When an O atom (bonded to 3 In and 1 Ga; 3.07 Å from the defect) at an O vacancy holding one H (charge -1; as H on metal; the missing O was bonded to 2 In and 1 Ga; nearest metals In at 1.6 Å, Ga at 1.8 Å, In at 2.2 Å, In at 3.5 Å and In at 3.5 Å) in a-In-Ga-O (cation ratio In:Ga = 2:1) is calculated with LAK on r2SCAN geometries (remark: such values missed their lab check; a learned potential made the glass; it may ionize in a larger cell; metals trap two of the electrons, and in HSE06 such forms are almost never as stable as charge +1), the ¹⁷O quadrupolar coupling constant C_Q is 1.98 MHz.